Simulation summary

At the DFT-r2SCAN level, trigonal Cd6 S4 Se1 Te1 (space group P3m1) shows a volume of 27 Å³ per atom. At the DFT-PBEsol level, monoclinic As1 Ru1 Te1 (space group P21/c) shows a volume of 19 Å³ per atom. According to PET-OMat-S (machine-learned potential), hexagonal Cu4 In1 Ni1 (space group P6/mmm) has a volume of 13 Å³ per atom. At the DFT-r2SCAN level, rhombohedral Cd1 Hg3 S1 Te3 (space group R3m) shows a volume of 33 Å³ per atom. According to DFT-r2SCAN, tetragonal ordered In0.8Ga0.2P (space group I-4) (uniaxial strain ε = -4.5% along [100]) has a volume of 24 Å³ per atom. According to DFT-r2SCAN, Li2CrOCl5 (space group Cm) has a volume of 22 Å³ per atom. According to DFT-HSE06, NbPtAl2 (space group Cmmm) has a volume of 15 Å³ per atom. At the DFT-PBEsol level, Mg2BiAsP2 (space group P1) shows a volume of 24 Å³ per atom.